Computed values

Within PBEsol, the (110) surface of RaPdSi (P213) is found to have a surface energy γ of 0.84 J/m^2.
Li2LaSiN3 (C2/m) was studied in r2SCAN, where its modulus of rigidity (G) equals 46 GPa and its modulus of elasticity equals 119 GPa.
Within r2SCAN, the (112) surface of NdIr2Si2 (P4/nmm) is found to have a surface energy γ of 1.66 J/m^2.
Within revTPSS, Ce3BiO4 (P4/mmm) (remark: the magnetic order is undecided) is found to have a highest magnetic moment on any atom of 0.51 Bohr magnetons, a μ_0M_s of 0.13 T, a magnitude of the spin polarization at the Fermi level of 86 % and a ferromagnetic stabilization energy relative to the lowest competing magnetic order of 0.0 meV per magnetic atom.
LaCuGe (P-6m2) was studied in r²SCAN with the RPA's correction, where its mean energy of a vacancy set including the random-phase approximation correction equals 2.15 eV.
Within r2SCAN, Ge2MoN4 (P-6m2) is found to have a formation enthalpy of -0.34 eV per atom.
RbBiO3 (C2/m) was studied in r²SCAN+rVV10, where its theoretical density equals 5.87 g/cm3, its decomposition energy ΔEd (compound minus competing phases) equals 170 meV atom⁻¹ and its atomisation energy per atom equals 3.53 eV per atom.
OsBr3 (P63/mcm) was studied in r²SCAN+D3, where its formation enthalpy equals -0.15 eV per atom.
Ru5Al3 (Im-3m) was studied in r2SCAN, where its theoretical density equals 8.98 g/cm3, its decomposition energy ΔEd (compound minus competing phases) equals 77 meV atom⁻¹, its atomisation energy per atom equals 5.74 eV per atom and its total density of states (TDOS) at EF equals 0.67 per eV per atom.
a (1 0 0)-oriented Tb6InSi2 surface (Immm) was studied in r2SCAN, where its surface energy γ equals 1.21 J/m^2.
La3WO6Cl3 (P63/m) was studied in r2SCAN, where its net magnetization equals 0.00 μB/atom.
half-Heusler TiIrAs was studied in r2SCAN, where its theoretical density equals 10.18 g/cm3, its decomposition energy ΔEd (compound minus competing phases) equals -85 meV atom⁻¹ and its atomisation energy per atom equals 5.86 eV per atom.
Ta2FeNiGe2 (P21/m) was studied in r2SCAN, where its formation enthalpy equals -0.36 eV per atom.
a (1 1 0)-oriented Ti2Fe4GeSi surface (P4/mmm) (no spin) was studied in PBEsol (remark: may be polar), where its surface energy γ equals 3.30 J/m^2.
Sr7PtSn8O24 (P4mm) was studied in r²SCANh, where its electronic dielectric constant equals 3.87, its lowest zone-center optical phonon frequency equals 54 cm-1 and its highest optical phonon frequency for q → 0 including the nonanalytic term equals 783 cm-1.
Within the study of a defect (r²SCAN, against HSE06's band edges), Sb on Te's site in CuGaSiTe4 (I-4) is found to have a dopant formation energy ΔEf at EF = E_VBM + Eg/2 of 1.42 eV.
Within HSE06, rock-salt MnS is found to have a net magnetization of 0.00 μB/atom.
Within r2SCAN, NbRe (Pm-3m) is found to have a theoretical density of 14.28 g/cm3, a decomposition energy ΔEd (compound minus competing phases) of -83 meV atom⁻¹, an atomisation energy per atom of 7.25 eV per atom and a total density of states (TDOS) at EF of 0.22 per eV per atom. Experiment gives Nb0.5Re0.5 (alloy, σ, P42/mnm) a density of 14.4 g/cm³.
cubic antiperovskite Ni3ZnN was studied in PBEsol, where its net magnetization equals 0.00 μB/atom.
The (100) surface of Co2SiP (P21/c) (no spin) was studied in r2SCAN, where its electron work function equals 4.89 eV.
Within HSE06, wurtzite BeTe (P63mc) is found to have a theoretical energy gap of 2.92 eV. When BeTe (F-43m) is measured, the band gap is 2.8 eV (indirect).
Within r²SCAN+rVV10, Ni12Sb3As2 (P2/m) is found to have a net magnetization of 0.00 μB/atom.
Within r²SCAN+rVV10, Li29MgZnO(CN2)15(NH2) (Cm) is found to have a net magnetization of 0.00 μB/atom.
a (0 0 1)-oriented TaWCoSn surface (I4/mmm) was studied in r2SCAN, where its surface energy γ equals 0.56 J/m^2.